At the MACE-MPA-0 (machine-learned potential) level, Ru$_{3}$Co (C2/m) shows a volume of 13.3 Å³/atom.